DFT-PBEsol predicts that the Sc4Zn(20-1) surface in C2/m, #12 has a surface energy γ of 1.33 J/m^2.
r2SCAN+rVV10 predicts that the MoSn2(10-11) surface in P6_222, #180 has a surface energy γ of 1.37 J/m^2.
DFT-r2SCAN gives the Ra2Si(010) surface in Pnma, #62 a surface energy γ of 0.43 J/m^2.
DFT-r2SCAN gives the Mg3CdO4(210) surface in Pmn2_1, #31 a surface energy γ of 1.31 J/m^2.
r2SCAN+rVV10 predicts that the LiSn2Te3(010) surface in Immm, #71 has a surface energy γ of 0.37 J/m^2.
DFT-r2SCAN gives the trirutile Ta2VO6(110) surface a surface energy γ of 1.15 J/m^2.
DFT-r2SCAN predicts that the Li4Ba3As4(121) surface in Immm, #71 has a surface energy γ of 0.61 J/m^2.
DFT-r2SCAN predicts that the (110) surface of Pd21Ge8 in I41/a has a surface energy γ of 1.45 J/m^2.
DFT-r2SCAN predicts that the Zr6FeBi2(11-20) surface in P-62m, #189 has a surface energy γ of 1.30 J/m^2.
DFT-r2SCAN predicts that the Sc3RuC4(100) surface in Immm, #71 has a surface energy γ of 2.26 J/m^2.
DFT-r2SCAN gives the (010) surface of Sc11Cu4Al9 in Cmmm a surface energy γ of 1.66 J/m^2.
r2SCAN+rVV10 gives the AgCdInSe3(010) surface in Cm, #8 a surface energy γ of 0.44 J/m^2.
DFT-r2SCAN gives the Nb4CoSi(112) surface in P4/mcc, #124 (treated as non-magnetic) a surface energy γ of 2.60 J/m^2.
DFT-r2SCAN predicts that the DyCu4Zn2(321) surface in I4/mmm, #139 has a surface energy γ of 1.50 J/m^2.
r2SCAN+U predicts that the spinel MgCo2O4(211) surface (treated as non-magnetic) (remark: may be polar) has a surface energy γ of 2.55 J/m^2.
r2SCAN+U predicts that the Mg2VO3(10-12) surface in P-3m1, #164 has a surface energy γ of 1.19 J/m^2.
DFT-r2SCAN gives the Co7Al3(310) surface in C2/m, #12 a surface energy γ of 2.46 J/m^2.
DFT-r2SCAN gives the (010) surface of Mg2ZnS3 in Cmc21 a surface energy γ of 0.58 J/m^2.
r2SCAN+U predicts that the P2-NaCoO2(10-11) surface in P6_3/mmc, #194 (treated as non-magnetic) (remark: may be polar) has a surface energy γ of 1.72 J/m^2.
DFT-r2SCAN gives the RaTi2O5(110) surface in Pnma, #62 a surface energy γ of 0.77 J/m^2.
DFT (LDA) predicts that the Zr3SiO8(100) surface in I-42m, #121 has a surface energy γ of 1.69 J/m^2.
DFT-r2SCAN predicts that the RbAg2AsS4(031) surface in I222, #23 has a surface energy γ of 0.23 J/m^2.
r2SCAN+rVV10 gives the MnIr2(102) surface in I4/mmm, #139 a surface energy γ of 2.90 J/m^2.
DFT-r2SCAN predicts that the ScPdGa(210) surface in Pnma, #62 has a surface energy γ of 1.35 J/m^2.
DFT-PBEsol gives the YCu2Si2(112) surface in I4/mmm, #139 a surface energy γ of 1.65 J/m^2.
DFT-r2SCAN gives the (11-24) surface of Sr2PdGa3 in P-6m2 a surface energy γ of 0.85 J/m^2.
r2SCAN+rVV10 predicts that the Sc2CoCuSn2(010) surface in Pmc2_1, #26 (remark: perhaps lowered by a distortion) has a surface energy γ of 1.65 J/m^2.
DFT-r2SCAN gives the (110) surface of BaTi2O5 in Pnma a surface energy γ of 0.83 J/m^2.
r2SCAN+U gives the BaCr2O7(010) surface in C2/c, #15 (treated as non-magnetic) a surface energy γ of 0.34 J/m^2.
r2SCAN+rVV10 gives the InGa2Sb3(33-1) surface in Cc, #9 a surface energy γ of 0.63 J/m^2.
DFT-r2SCAN gives the (120) surface of Sr4V4O11 in Pm a surface energy γ of 1.04 J/m^2.
DFT-r2SCAN gives the orthorhombic La2TiO5(010) surface a surface energy γ of 0.84 J/m^2.